Relaxed structures from a DFT study of interstitial H near the interface of SiO2 on 4H-SiC(11-20)

They can include metastable forms and reference structures, such as a clean host or a free molecule. Learned potentials proposed many of the starting structures, and made any amorphous part.

A periodic cell (C160H9O114Si212, charge +1), relaxed in HSE06:
495
Lattice="10.6618 10.0772 0 -10.6618 10.0772 0 0.455 0.5969 26.1351" pbc="T T T"
C 8.091 12.194 0.547
C -4.256 9.526 0.626
C 6.406 9.519 0.619
Si -7.877 10.236 0.647
Si 2.792 10.23 0.636
C -2.565 12.196 0.551
C 2.821 12.154 0.594
Si 4.565 5.181 0.737
C -6.119 7.08 0.665
C 4.54 7.071 0.665
Si -4.327 7.626 0.674
Si 6.334 7.62 0.674
Si -2.553 10.291 0.734
Si 8.107 10.29 0.73
C -7.877 12.158 0.651
Si 4.564 15.268 0.733
Si 0.994 2.639 0.811
C 0.921 4.535 0.813
C -4.334 4.6 0.841
Si -0.75 5.357 0.81
C -0.622 7.225 0.75
C -9.595 9.516 0.768
C 1.071 9.515 0.762
Si 1.018 12.713 0.775
Si -4.341 12.806 0.787
Si 6.321 12.807 0.788
C 0.93 14.609 0.789
C -4.332 14.675 0.841
Si -0.744 15.431 0.802
C -0.619 17.3 0.751
Si 1.163 7.671 0.909
Si 1.166 17.75 0.904
Si 0.116 0.171 2.24
Si -1.656 2.73 2.157
C -3.396 7.111 2.231
C 7.266 7.108 2.231
Si -1.621 7.774 2.243
C -6.994 9.617 2.211
C 3.67 9.614 2.203
C -1.653 9.66 2.244
C 9.006 9.658 2.242
Si -5.22 10.227 2.174
Si 0.12 10.249 2.232
Si 5.444 10.224 2.168
Si -6.977 12.746 2.216
Si 3.693 12.745 2.191
Si -1.646 12.807 2.152
Si -1.62 17.849 2.242
C 0.098 2.054 2.293
C -1.643 4.622 2.289
C 3.678 4.552 2.259
Si -3.418 5.228 2.325
Si 1.906 5.164 2.309
Si -6.947 7.714 2.257
Si 3.715 7.71 2.257
C -5.211 12.115 2.273
C 0.115 12.133 2.267
C 5.455 12.113 2.271
C 3.68 14.628 2.251
C -1.638 14.698 2.284
Si 1.908 15.239 2.295
Si -3.415 15.302 2.324
C 1.98 7.033 2.387
C 1.981 17.109 2.382
C -4.308 9.617 3.735
C 6.354 9.615 3.73
C 2.791 12.135 3.744
C -2.532 12.165 3.732
C 8.126 12.164 3.736
Si 1.007 2.679 3.813
C -4.316 4.572 3.825
C 1.014 4.56 3.836
Si -0.752 5.214 3.818
Si 4.577 5.199 3.792
C -6.05 7.099 3.78
C -0.747 7.115 3.79
C 4.613 7.098 3.78
Si -4.284 7.734 3.771
Si 1.035 7.72 3.832
Si 6.379 7.731 3.77
C -9.637 9.609 3.774
C 1.026 9.609 3.768
Si -7.864 10.244 3.761
Si 2.799 10.242 3.751
Si -2.538 10.273 3.769
Si 8.123 10.272 3.767
C -7.874 12.135 3.766
Si -4.315 12.758 3.792
Si 1.01 12.756 3.793
Si 6.347 12.759 3.79
C -4.314 14.648 3.826
C 1.016 14.638 3.823
Si -0.751 15.291 3.813
Si 4.577 15.277 3.785
C -0.746 17.191 3.789
Si 1.035 17.797 3.829
Si 0.134 0.167 5.314
C 0.127 2.057 5.342
Si -1.644 2.692 5.298
C -1.642 4.579 5.341
C 3.69 4.572 5.328
Si -3.416 5.208 5.339
Si 1.917 5.201 5.347
C -3.405 7.104 5.314
C 7.258 7.102 5.312
Si -6.959 7.723 5.309
Si -1.635 7.734 5.319
Si 3.703 7.721 5.308
C -6.971 9.611 5.301
C -1.647 9.624 5.306
C 3.691 9.61 5.292
C 9.016 9.623 5.304
Si -5.197 10.244 5.291
Si 0.133 10.244 5.307
Si 5.465 10.242 5.284
C -5.199 12.135 5.326
C 0.127 12.134 5.321
C 5.463 12.135 5.322
Si -6.976 12.759 5.305
Si -1.645 12.769 5.296
Si 3.686 12.759 5.288
C 3.689 14.649 5.32
C -1.641 14.656 5.337
Si -3.416 15.283 5.341
Si 1.917 15.28 5.336
Si -1.635 17.81 5.317
C 1.927 7.096 5.353
C 1.927 17.175 5.35
C -6.069 7.099 6.842
C 4.594 7.097 6.84
Si -4.296 7.728 6.843
Si 6.367 7.724 6.84
C -4.306 9.615 6.836
C 1.026 9.612 6.845
C 6.358 9.613 6.829
Si -7.858 10.244 6.841
Si -2.531 10.249 6.843
Si 2.802 10.24 6.828
Si 8.133 10.248 6.839
C -7.862 12.137 6.847
C -2.533 12.142 6.844
C 2.798 12.136 6.828
C 8.131 12.142 6.844
Si 1.02 12.762 6.846
Si 4.587 15.283 6.847
Si 1.024 2.684 6.87
C -4.302 4.574 6.869
C 1.029 4.572 6.88
Si -0.743 5.209 6.863
Si 4.586 5.202 6.857
C -0.74 7.105 6.855
Si 1.036 7.724 6.868
C -9.635 9.614 6.853
Si -4.309 12.762 6.86
Si 6.357 12.762 6.851
C 1.029 14.65 6.867
C -4.303 14.65 6.872
Si -0.746 15.285 6.86
C -0.739 17.181 6.852
Si 1.035 17.804 6.866
C 0.137 2.063 8.414
Si -1.636 2.689 8.383
C -1.63 4.576 8.395
C 3.7 4.57 8.396
Si -3.402 5.209 8.389
Si 1.927 5.202 8.405
C -3.401 7.102 8.379
C 1.931 7.098 8.396
C 7.263 7.1 8.376
Si -6.957 7.725 8.37
Si -1.627 7.729 8.385
Si 3.706 7.717 8.368
C -6.967 9.612 8.38
C -1.64 9.617 8.381
C 3.696 9.607 8.365
C 9.025 9.616 8.377
Si -5.193 10.245 8.378
Si 0.135 10.245 8.377
Si 5.47 10.24 8.366
C -5.194 12.138 8.402
C 0.131 12.138 8.379
C 5.468 12.137 8.39
Si -6.971 12.759 8.382
Si -1.644 12.764 8.385
Si 3.694 12.761 8.353
C 3.699 14.648 8.384
C -1.632 14.652 8.392
Si -3.407 15.282 8.395
Si 1.925 15.286 8.39
C 1.931 17.18 8.396
Si -1.627 17.804 8.38
Si 0.139 20.325 8.389
C -4.288 4.574 9.93
C 1.043 4.573 9.947
Si -0.73 5.207 9.919
Si 4.599 5.196 9.927
C -6.057 7.096 9.896
C -0.727 7.102 9.919
C 4.608 7.09 9.891
Si -4.282 7.729 9.909
Si 1.046 7.721 9.923
Si 6.38 7.72 9.905
C -9.635 9.62 9.93
C -4.304 9.615 9.919
C 1.026 9.613 9.915
C 6.361 9.613 9.906
Si -7.857 10.242 9.918
Si -2.529 10.246 9.918
Si 2.801 10.227 9.894
Si 8.138 10.244 9.908
C -7.857 12.132 9.916
C -2.532 12.14 9.935
C 2.792 12.125 9.879
C 8.134 12.14 9.924
Si -4.305 12.761 9.942
Si 1.016 12.766 9.902
Si 6.365 12.764 9.919
C -4.289 14.649 9.936
C 1.042 14.652 9.926
Si -0.736 15.284 9.915
Si 4.602 15.285 9.905
C -0.725 17.178 9.912
Si 1.043 17.807 9.922
Si 1.03 2.686 9.954
Si -3.382 5.211 11.45
C -3.367 7.104 11.438
C 7.297 7.101 11.434
Si -6.946 7.718 11.416
Si 3.724 7.696 11.415
C 3.699 9.592 11.427
C 9.022 9.62 11.444
Si 5.461 10.237 11.432
Si 0.134 10.251 11.447
C 0.126 12.15 11.435
Si -6.968 12.752 11.445
Si 3.699 12.757 11.361
C 3.709 14.633 11.448
Si -1.597 17.809 11.443
C 0.127 2.077 11.518
Si -1.639 2.691 11.455
C -1.611 4.577 11.454
C 3.716 4.556 11.469
Si 1.949 5.202 11.477
C 1.948 7.095 11.451
Si -1.595 7.737 11.455
C -6.967 9.603 11.457
C -1.642 9.624 11.454
Si -5.199 10.252 11.456
C -5.185 12.141 11.496
C 5.46 12.138 11.468
Si -1.646 12.764 11.474
C -1.613 14.652 11.452
Si -3.391 15.279 11.461
Si 1.937 15.292 11.452
C 1.945 17.18 11.453
Si 0.136 20.332 11.469
C -6 7.039 12.893
C 4.673 7.028 12.889
Si -4.255 7.744 12.949
Si 6.406 7.73 12.945
C -7.907 12.109 12.924
C 2.734 12.082 12.873
C -4.269 4.567 13.009
Si 4.621 5.148 13.013
Si -0.691 5.231 12.965
C -0.69 7.113 12.997
Si 1.094 7.734 12.997
C -4.336 9.63 12.988
C 1.023 9.61 12.981
C 6.324 9.628 12.968
Si -7.882 10.229 12.99
Si -2.551 10.24 12.996
Si 2.789 10.186 12.953
Si 8.104 10.221 12.972
C 8.101 12.12 12.994
Si 1.005 12.787 12.95
Si 6.369 12.766 13.001
C -4.259 14.643 13.02
C 1.093 14.683 13.015
Si -0.705 15.306 12.959
Si 4.633 15.26 12.956
C -0.693 17.188 12.982
Si 1.083 17.817 13.001
C 1.015 19.692 13.004
Si 1.037 2.723 13.065
C 1.102 4.621 13.053
C -2.51 12.138 13.063
Si -4.284 12.758 13.057
Si 3.734 12.811 14.107
Si -1.664 2.733 14.442
Si -6.801 7.671 14.395
Si 3.878 7.67 14.381
C 0.167 12.102 14.442
Si -7.067 12.67 14.445
C -1.609 4.611 14.47
Si -3.353 5.3 14.487
C -3.382 7.157 14.495
C 2.098 7.211 14.522
C 7.284 7.163 14.498
Si -1.618 7.708 14.523
C -6.94 9.509 14.484
C 3.733 9.517 14.452
C -1.642 9.566 14.464
C 9.004 9.562 14.451
Si 0.071 10.232 14.48
Si 5.458 10.193 14.543
Si 10.713 10.22 14.501
Si -1.55 12.822 14.534
C -1.597 14.698 14.482
Si -3.351 15.376 14.49
C 2.075 17.257 14.534
Si -1.618 17.787 14.503
C 0.077 2.04 14.59
C 3.754 4.495 14.612
Si 2.016 5.326 14.602
Si -5.205 10.212 14.574
C -5.279 12.111 14.57
C 5.341 12.108 14.581
C 3.719 14.557 14.599
Si 1.955 15.385 14.577
H -2.12 9.945 15.375
H 8.51 9.932 15.356
H 0.688 12.425 15.351
H -7.752 12.153 15.647
O -5.892 7.234 15.713
O 4.771 7.281 15.724
O 3.057 9.535 15.743
O -4.222 4.973 15.834
O 0.977 5.066 15.822
O -0.946 6.925 15.843
O -7.59 9.446 15.796
O -4.458 9.449 15.826
O 0.582 9.479 15.837
O 6.212 9.477 15.807
O 0.942 15.026 15.804
O -0.893 17.033 15.809
O 0.578 19.547 15.849
Si -0.627 5.32 15.906
Si 1.804 8.427 15.937
O 5.453 12.735 15.873
O -5.135 12.754 15.864
O -4.195 15.085 15.853
Si -0.65 15.418 15.911
O 0.348 2.44 15.977
Si -4.363 7.807 15.96
Si 6.307 7.828 15.966
O 8.47 12.424 15.961
Si -5.624 14.338 16.013
Si 5.008 14.333 16.005
Si 1.782 18.474 15.961
O -2.019 12.462 16.069
Si -0.958 2.816 16.938
O -1.048 4.435 17.205
O 1.69 7.629 17.321
O -1.16 14.697 17.26
O -3.739 7.449 17.411
O 6.92 7.519 17.432
Si -1.26 13.068 17.379
O 4.353 14.665 17.42
O 1.645 17.685 17.35
O 4.488 4.564 17.482
O 0.22 12.401 17.452
O -0.952 2.093 18.343
H 0.702 12.338 18.282
O -2.102 12.719 18.679
Si 1.725 7.772 18.928
Si -3.519 8.085 18.898
Si 7.131 8.126 18.933
O -2.08 8.831 18.934
O 8.567 8.878 18.998
Si -6.1 14.286 19.049
Si 4.52 14.363 18.997
Si 1.688 17.896 18.952
O -4.828 9.008 19.128
O -7.402 8.067 19.232
O 3.288 8.053 19.216
O 5.824 9.056 19.186
O 0.6 8.871 19.325
O -6.897 12.932 19.298
O 3.987 12.887 19.277
O 0.582 19.019 19.326
O 6.075 14.437 19.386
O -4.577 14.092 19.535
O 3.657 10.45 19.623
O -6.9 10.459 19.579
O 1.429 6.425 19.782
Si -6.27 9.027 19.849
O 1.352 16.588 19.849
Si -1.35 2.145 19.906
O 3.833 5.36 19.897
Si 4.363 9.045 19.874
Si -0.855 9.25 19.922
O 3.664 15.393 19.861
Si -0.861 19.31 20.007
O 7.172 7.044 20.123
O -3.474 7.051 20.123
O -0.968 10.835 20.128
O 7.763 12.589 20.101
O 1.681 12.141 20.223
Si -1.662 12.268 20.156
O 1.636 1.858 20.333
Si -7.427 11.781 20.263
Si 3.274 11.845 20.255
O 9.629 10.761 20.456
Si 6.858 13.793 20.652
O -0.493 3.217 20.751
Si 2.503 5.68 20.757
O -0.568 13.282 20.778
Si 2.416 15.804 20.796
O -3.043 12.37 20.967
Si -3.935 13.721 20.976
Si 0.987 2.956 21.328
O 1.813 4.343 21.325
Si 0.931 13.085 21.316
O -2.948 4.873 21.358
O -0.966 8.614 21.391
O -6.093 8.664 21.41
O 4.508 8.696 21.439
O 1.668 14.516 21.4
O -3.021 14.953 21.43
O -0.93 18.523 21.404
Si -3.486 6.371 21.588
Si -3.524 16.466 21.602
O 5.801 13.296 21.74
O -6.963 11.79 21.804
O 3.692 11.884 21.807
O 2.987 6.607 22
O -5.103 13.516 22.046
O 3.019 16.688 22.012
O -4.997 6.405 22.176
O 5.628 6.441 22.17
Si -6.266 7.388 22.389
Si 4.351 7.399 22.391
O -2.511 7.048 22.675
Si 4.986 12.287 22.676
O -2.566 17.125 22.717
O 1.012 2.345 22.831
Si -1.683 8.423 22.815
Si -5.785 12.261 22.778
O 0.997 12.395 22.786
Si -1.677 18.463 22.827
O -4.78 11.045 23.023
O 5.879 11.004 23.01
O 7.989 9.609 23.148
O -2.714 9.601 23.172
O -6.287 7.908 23.913
O 4.346 7.895 23.919
Si 7.175 10.751 23.946
O -0.538 8.321 23.961
Si -3.496 10.77 23.959
O -2.585 12.108 23.989
O 8.048 12.117 23.963
O 4.53 12.994 24.04
O -0.54 18.372 23.98
O -0.647 3.777 24.082
O -0.624 13.847 24.077
Si 0.836 3.164 24.208
O -6.32 12.782 24.186
Si 0.854 13.212 24.177
O 2.182 4.074 24.406
O 2.221 14.094 24.356
O -3.083 4.57 24.468
O -3.071 14.637 24.472
Si -2.039 3.31 24.78
Si -2.016 13.387 24.79
Si 3.636 13.744 25.137
Si 3.572 3.658 25.202
Si 3.939 8.347 25.398
Si -6.716 8.356 25.393
Si -0.366 8.985 25.418
O -4.198 10.483 25.417
O 6.471 10.47 25.404
Si -0.367 19.061 25.423
Si -2.899 5.794 25.54
O -3.221 7.411 25.484
O 7.442 7.408 25.486
O -6.805 9.989 25.512
O 3.859 9.983 25.502
O 9.141 10.116 25.547
Si -2.898 15.867 25.537
O 4.324 5.06 25.557
O 0.963 9.953 25.555
O -1.518 10.114 25.555
O 0.764 12.525 25.644
O 4.313 15.168 25.552
O 0.957 20.036 25.561
O 0.745 2.465 25.67
O -1.293 5.646 25.713
O 2.457 7.737 25.73
O -1.29 15.719 25.708
O 2.462 17.823 25.721
H -4.656 12.973 25.753
H 6.004 12.97 25.756
H 1.898 5.526 26.074
H 1.908 15.606 26.053

A periodic cell (C160H9O114Si212, net moment 1 μB), relaxed in HSE06:
495
Lattice="10.6618 10.0772 0 -10.6618 10.0772 0 0.455 0.5969 26.1351" pbc="T T T"
C 8.094 12.194 0.548
C -4.254 9.524 0.624
C 6.409 9.519 0.622
Si -7.874 10.233 0.646
Si 2.794 10.23 0.637
C -7.871 12.157 0.645
C -2.564 12.196 0.551
C 2.823 12.153 0.594
Si 4.566 5.182 0.739
C -6.118 7.078 0.665
C 4.542 7.072 0.667
Si -4.325 7.625 0.674
Si 6.335 7.62 0.677
Si -2.551 10.291 0.734
Si 8.11 10.288 0.734
Si 4.566 15.267 0.734
Si 0.999 2.638 0.808
C 0.924 4.534 0.811
C -4.332 4.598 0.841
Si -0.748 5.356 0.811
C -0.62 7.224 0.752
C -9.592 9.515 0.768
C 1.073 9.514 0.762
Si 1.02 12.713 0.775
Si -4.339 12.805 0.788
Si 6.323 12.806 0.788
C 0.931 14.609 0.79
C -4.331 14.675 0.843
Si -0.743 15.431 0.805
C -0.616 17.3 0.754
Si 1.165 7.671 0.909
Si 1.169 17.749 0.905
Si 0.119 0.17 2.241
Si -1.653 2.73 2.158
C -3.395 7.11 2.231
C 7.268 7.107 2.232
Si -1.62 7.774 2.245
C -6.992 9.616 2.21
C 3.671 9.614 2.204
C -1.652 9.66 2.244
C 9.009 9.657 2.243
Si -5.219 10.226 2.173
Si 0.122 10.249 2.233
Si 5.445 10.224 2.17
Si -6.975 12.745 2.214
Si 3.694 12.744 2.192
Si -1.645 12.807 2.153
Si -1.619 17.848 2.245
C 0.101 2.053 2.291
C -1.641 4.621 2.288
C 3.679 4.551 2.259
Si -3.417 5.227 2.326
Si 1.907 5.163 2.309
Si -6.945 7.713 2.257
Si 3.715 7.71 2.259
C -5.21 12.114 2.273
C 0.116 12.133 2.266
C 5.456 12.112 2.271
C 3.681 14.628 2.25
C -1.637 14.698 2.284
Si 1.91 15.238 2.296
Si -3.414 15.302 2.326
C 1.98 7.032 2.387
C 1.983 17.108 2.382
C -4.307 9.617 3.733
C 6.355 9.615 3.731
C 2.792 12.135 3.743
C -2.532 12.165 3.731
C 8.127 12.164 3.735
Si 1.008 2.679 3.813
C -4.315 4.572 3.825
C 1.014 4.56 3.835
Si -0.752 5.214 3.819
Si 4.578 5.199 3.793
C -6.049 7.099 3.779
C -0.746 7.115 3.79
C 4.613 7.098 3.781
Si -4.283 7.733 3.772
Si 1.035 7.72 3.833
Si 6.379 7.731 3.772
C -9.636 9.608 3.774
C 1.026 9.608 3.769
Si -7.863 10.243 3.761
Si 2.799 10.243 3.753
Si -2.537 10.273 3.77
Si 8.124 10.272 3.769
C -7.873 12.135 3.763
Si -4.314 12.758 3.793
Si 1.011 12.756 3.794
Si 6.347 12.759 3.792
C -4.314 14.648 3.826
C 1.016 14.638 3.823
Si -0.75 15.29 3.815
Si 4.577 15.277 3.787
C -0.745 17.191 3.789
Si 1.036 17.796 3.831
Si 0.134 0.167 5.316
C 0.127 2.057 5.339
Si -1.645 2.692 5.3
C -1.642 4.579 5.34
C 3.689 4.572 5.327
Si -3.417 5.208 5.342
Si 1.916 5.202 5.348
C -3.405 7.104 5.313
C 7.257 7.102 5.313
Si -6.959 7.723 5.311
Si -1.636 7.734 5.322
Si 3.702 7.722 5.311
C -6.971 9.611 5.299
C -1.647 9.624 5.306
C 3.691 9.61 5.292
C 9.015 9.623 5.304
Si -5.197 10.243 5.292
Si 0.134 10.244 5.309
Si 5.464 10.242 5.287
C -5.199 12.135 5.324
C 0.127 12.134 5.32
C 5.463 12.135 5.32
Si -6.977 12.759 5.306
Si -1.645 12.769 5.297
Si 3.686 12.759 5.29
C 3.69 14.649 5.319
C -1.642 14.656 5.336
Si -3.417 15.283 5.343
Si 1.917 15.28 5.338
Si -1.635 17.81 5.319
C 1.926 7.096 5.353
C 1.927 17.175 5.35
C -6.07 7.099 6.841
C 4.592 7.097 6.841
Si -4.297 7.727 6.845
Si 6.365 7.725 6.843
C -4.307 9.615 6.835
C 1.025 9.613 6.846
C 6.356 9.614 6.829
Si -7.859 10.243 6.842
Si -2.532 10.249 6.845
Si 2.802 10.242 6.833
Si 8.131 10.249 6.841
C -7.864 12.137 6.844
C -2.535 12.142 6.841
C 2.798 12.137 6.826
C 8.13 12.142 6.841
Si 1.021 12.762 6.847
Si 1.022 2.684 6.871
C -4.303 4.574 6.868
C 1.027 4.572 6.878
Si -0.746 5.209 6.866
Si 4.584 5.203 6.859
C -0.741 7.105 6.855
Si 1.034 7.725 6.87
C -9.636 9.614 6.853
Si -4.31 12.762 6.86
Si 6.354 12.762 6.855
C -4.305 14.65 6.871
C 1.028 14.65 6.866
Si -0.746 15.285 6.861
Si 4.585 15.282 6.852
C -0.74 17.181 6.851
Si 1.035 17.804 6.869
C 0.133 2.063 8.411
Si -1.641 2.689 8.385
C -1.633 4.577 8.394
C 3.697 4.57 8.395
Si -3.407 5.208 8.395
Si 1.923 5.203 8.407
C -3.403 7.102 8.378
C 1.928 7.098 8.396
C 7.26 7.101 8.376
Si -6.958 7.724 8.373
Si -1.629 7.729 8.388
Si 3.703 7.72 8.372
C -6.97 9.612 8.378
C -1.642 9.618 8.381
C 3.693 9.609 8.368
C 9.022 9.617 8.376
Si -5.195 10.244 8.379
Si 0.135 10.246 8.382
Si 5.467 10.243 8.371
C -5.197 12.138 8.398
C 0.13 12.139 8.377
C 5.467 12.137 8.388
Si -6.974 12.759 8.382
Si -1.644 12.764 8.385
Si 3.691 12.76 8.362
C 3.698 14.649 8.383
C -1.635 14.652 8.389
Si -3.409 15.283 8.396
Si 1.925 15.285 8.393
C 1.93 17.18 8.395
Si -1.629 17.805 8.381
Si 0.136 20.325 8.39
C -4.292 4.574 9.929
C 1.038 4.573 9.945
Si -0.736 5.207 9.922
Si 4.594 5.199 9.928
C -6.06 7.096 9.895
C -0.73 7.103 9.919
C 4.603 7.092 9.892
Si -4.286 7.726 9.911
Si 1.043 7.724 9.926
Si 6.375 7.724 9.907
C -9.639 9.62 9.928
C -4.307 9.615 9.917
C 1.024 9.614 9.917
C 6.356 9.614 9.907
Si -7.86 10.24 9.918
Si -2.531 10.247 9.92
Si 2.8 10.237 9.903
Si 8.131 10.246 9.91
C -7.863 12.132 9.911
C -2.536 12.14 9.929
C 2.798 12.131 9.881
C 8.129 12.141 9.921
Si -4.309 12.761 9.94
Si 1.025 12.766 9.901
Si 6.355 12.762 9.929
C -4.293 14.65 9.933
C 1.039 14.654 9.925
Si -0.736 15.283 9.914
Si 4.595 15.28 9.916
C -0.728 17.179 9.909
Si 1.042 17.806 9.925
Si 1.023 2.686 9.954
C -3.371 7.103 11.437
C 1.944 7.095 11.45
C 7.292 7.101 11.432
Si -6.946 7.712 11.422
Si 3.718 7.705 11.418
C 3.692 9.595 11.437
C 9.016 9.621 11.442
Si 5.453 10.247 11.44
C 0.123 12.152 11.425
Si -6.976 12.752 11.441
Si 3.686 12.753 11.406
C 3.706 14.635 11.446
C -1.618 14.653 11.446
Si -1.602 17.811 11.441
C 0.12 2.077 11.512
Si -1.651 2.69 11.459
C -1.618 4.577 11.452
C 3.709 4.556 11.466
Si -3.396 5.206 11.459
Si 1.943 5.204 11.476
Si -1.601 7.736 11.457
C -6.971 9.602 11.454
C -1.645 9.625 11.455
Si -5.204 10.25 11.456
Si 0.133 10.253 11.454
C -5.195 12.141 11.489
C 5.457 12.14 11.466
Si -1.646 12.764 11.468
Si -3.394 15.281 11.459
Si 1.942 15.289 11.456
C 1.942 17.181 11.451
Si 0.13 20.332 11.469
C -6.004 7.031 12.892
C 4.667 7.03 12.888
Si -4.267 7.739 12.947
Si 6.399 7.737 12.943
C -7.914 12.108 12.918
C 2.752 12.101 12.871
Si 1.039 12.791 12.941
Si -0.701 15.307 12.95
C -4.278 4.567 13.009
C 1.095 4.619 13.048
Si -0.7 5.229 12.964
Si 4.614 5.152 13.009
C -0.695 7.111 12.996
Si 1.09 7.736 12.997
C -4.34 9.63 12.986
C 1.018 9.605 12.985
C 6.316 9.628 12.971
Si -7.887 10.227 12.987
Si -2.555 10.239 12.998
Si 2.778 10.221 12.965
Si 8.092 10.229 12.97
C -2.532 12.139 13.043
C 8.089 12.125 12.989
Si -4.299 12.759 13.05
Si 6.334 12.762 13.025
C -4.268 14.645 13.014
C 1.089 14.689 13.015
Si 4.603 15.232 12.991
C -0.697 17.19 12.974
Si 1.082 17.813 13.001
C 1.01 19.691 13.002
Si 1.029 2.722 13.06
C 0.068 12.065 14.318
Si -1.675 2.73 14.435
Si -6.805 7.663 14.391
Si 3.874 7.68 14.381
C 8.999 9.564 14.445
Si -7.076 12.669 14.439
Si 3.563 12.668 14.398
C -1.617 4.61 14.469
Si -3.369 5.298 14.484
C -3.388 7.158 14.491
C 2.093 7.204 14.517
C 7.281 7.165 14.493
Si -1.626 7.704 14.52
C -6.945 9.506 14.481
C 3.728 9.521 14.465
C -1.648 9.56 14.47
Si 0.068 10.219 14.487
Si 10.707 10.221 14.498
C 5.349 12.116 14.55
Si -1.587 12.836 14.515
C -1.605 14.707 14.467
Si -3.358 15.381 14.481
C 2.066 17.255 14.536
Si -1.622 17.79 14.492
C 0.07 2.04 14.585
C 3.746 4.493 14.606
Si 2.01 5.325 14.595
Si -5.211 10.21 14.57
Si 5.453 10.219 14.556
C -5.289 12.11 14.566
C 3.722 14.563 14.572
Si 1.982 15.369 14.581
H -2.129 9.938 15.38
H 8.503 9.93 15.351
H -7.764 12.153 15.64
H 2.841 12.161 15.59
O -5.898 7.248 15.719
O 4.775 7.267 15.715
O -4.233 4.996 15.838
O 0.971 5.062 15.816
O -0.951 6.923 15.841
O -7.6 9.455 15.79
O -4.46 9.452 15.823
O 0.592 9.474 15.841
O 3.081 9.475 15.777
O 6.21 9.472 15.811
O 5.463 12.757 15.85
O 0.939 15.003 15.806
O -4.2 15.078 15.843
O -0.887 17.038 15.795
O 0.57 19.549 15.848
Si -0.635 5.317 15.9
Si 1.805 8.409 15.941
O -5.155 12.753 15.861
Si -0.654 15.424 15.892
O 0.348 2.439 15.97
Si -4.365 7.808 15.956
Si 6.305 7.829 15.958
O 8.471 12.419 15.96
O -2.087 12.479 16.036
Si -5.632 14.34 16.003
Si 4.988 14.346 15.973
Si 1.777 18.476 15.953
Si -0.957 2.815 16.931
H 0.961 13.037 17.036
O -1.047 4.433 17.204
O -1.186 14.711 17.239
O 1.681 7.603 17.322
O 0.253 12.473 17.347
Si -1.252 13.076 17.308
O 1.644 17.689 17.348
O -3.733 7.46 17.409
O 6.924 7.507 17.425
O 4.353 14.661 17.411
O 4.483 4.568 17.476
O -0.939 2.092 18.338
O -2.018 12.625 18.621
Si 1.735 7.757 18.925
Si -3.508 8.089 18.895
Si 7.141 8.113 18.924
O -2.068 8.835 18.939
Si 1.694 17.896 18.947
O 8.579 8.863 18.995
Si -6.083 14.287 19.04
Si 4.521 14.36 18.983
O -4.818 9.01 19.135
O 3.298 8.047 19.209
O -7.397 8.073 19.228
O 5.839 9.044 19.184
O 0.61 8.847 19.335
O -6.88 12.936 19.305
O 3.981 12.894 19.29
O 0.592 19.021 19.331
O 6.074 14.436 19.388
O -4.552 14.093 19.505
O 3.692 10.448 19.618
O -6.883 10.462 19.582
O 1.45 6.408 19.783
Si -6.262 9.026 19.848
O 3.675 15.403 19.849
O 1.359 16.587 19.845
Si -1.342 2.146 19.898
O 3.86 5.355 19.906
Si 4.376 9.038 19.866
Si -0.84 9.232 19.934
Si -0.854 19.308 20.003
O 7.18 7.035 20.121
O -3.463 7.057 20.124
Si -1.608 12.248 20.125
O 7.772 12.594 20.095
O -0.944 10.806 20.19
O 1.649 1.852 20.332
Si -7.413 11.783 20.264
Si 3.282 11.833 20.258
O 1.697 12.093 20.27
O 9.628 10.759 20.449
Si 6.864 13.795 20.647
O -0.481 3.212 20.748
Si 2.524 5.67 20.759
O -0.551 13.283 20.767
Si 2.424 15.796 20.784
O -3.01 12.37 20.908
Si -3.905 13.711 20.943
Si 0.997 2.95 21.325
O 1.833 4.331 21.326
O -2.938 4.877 21.35
Si 0.946 13.071 21.307
O -0.958 8.564 21.391
O -6.091 8.662 21.411
O 4.519 8.682 21.432
O 1.685 14.505 21.387
O -3.006 14.947 21.422
O -0.922 18.525 21.405
Si -3.485 6.37 21.584
Si -3.512 16.458 21.599
O -6.957 11.793 21.809
O 3.722 11.867 21.808
O 5.826 13.299 21.755
O 3.003 6.593 22.007
O -5.074 13.496 22.011
O 3.019 16.683 22.007
O -4.998 6.399 22.169
O 5.643 6.434 22.179
Si -6.267 7.382 22.384
Si 4.364 7.392 22.391
O -2.524 7.043 22.69
Si 5.002 12.284 22.677
O -2.553 17.118 22.713
O 1.015 2.341 22.83
Si -1.68 8.41 22.816
Si -5.766 12.263 22.767
O 0.994 12.402 22.793
Si -1.668 18.459 22.826
O -4.769 11.041 23.019
O 5.895 11.002 23.017
O -2.698 9.601 23.167
O 7.997 9.601 23.154
O -6.287 7.901 23.91
O 4.352 7.895 23.919
O -0.537 8.311 23.966
Si 7.188 10.748 23.951
Si -3.484 10.767 23.955
O -2.58 12.11 23.986
O 8.065 12.111 23.967
O 4.535 12.992 24.041
O -0.533 18.368 23.983
O -0.64 3.78 24.084
O -0.623 13.858 24.085
Si 0.842 3.161 24.205
O -6.293 12.804 24.172
Si 0.856 13.218 24.177
O 2.19 4.068 24.401
O 2.224 14.098 24.359
O -3.078 4.566 24.469
O -3.07 14.638 24.474
Si -2.03 3.309 24.783
Si -2.013 13.389 24.79
Si 3.639 13.742 25.135
Si 3.582 3.658 25.196
Si 3.942 8.347 25.398
Si -6.713 8.352 25.391
Si -0.364 8.983 25.419
O -4.192 10.481 25.412
O 6.477 10.47 25.407
Si -0.365 19.059 25.426
Si -2.897 5.792 25.539
O -3.219 7.41 25.485
O 7.441 7.409 25.487
O -6.803 9.987 25.51
O 3.862 9.982 25.503
Si -2.898 15.868 25.539
O 4.325 5.063 25.558
O 0.964 9.952 25.555
O -1.516 10.113 25.554
O 9.143 10.112 25.551
O 0.766 12.528 25.644
O 4.318 15.166 25.552
O 0.958 20.035 25.561
O 0.749 2.463 25.667
O -1.29 5.646 25.713
O 2.459 7.738 25.73
O -1.29 15.725 25.71
O 2.463 17.823 25.721
H -4.653 12.973 25.753
H 6.008 12.969 25.755
H 1.901 5.525 26.072
H 1.908 15.606 26.053
